{"formula": "gas-phase reaction AlH(CH3)F → AlH(CH3) + F", "xc": "rev-vdW-DF2//PBE0-D3(BJ)", "remark": "not checked against measurements", "Δ_rH(298 K) [kJ/mol]": 672.0}
{"formula": "metathesis reaction Rh(CH2CHCH2)3 + SiCl4 → Rh(CH2CHCH2)2Cl + SiCl3CH2CHCH2 in the gas phase", "xc": "r2SCAN-D4//ωB97X-D3(BJ)", "remark": "not checked against measurements", "Δ_rH(298 K) [kJ/mol]": 26.9}
{"formula": "gas-phase reaction Ti(NHEt)(NMe2)3 → TiH(NMe2)3 + HN=CHMe", "xc": "ωB97M-V//PBE0-D3(BJ)", "remark": "not checked against measurements", "ΔH_rxn at 298 K [kJ/mol]": 173.7, "Δ_rG (298 K, 1 bar) [kJ/mol]": 126, "Δ_rG (500 K, 1 bar) [kJ/mol]": 91, "Δ_rG (700 K, 1 bar) [kJ/mol]": 55}
{"formula": "gas-phase oxygen transfer Ir(MeCp) + N2O → IrO(MeCp) + N2", "xc": "PBE0-D3(BJ)//ωB97X-D3(BJ)", "remark": "the same calculation in ωB97M-V missed its lab check on transition metals' reaction enthalpies; strong spin-orbit coupling is left out", "Δ_rH(298 K) [kJ/mol]": -448.5}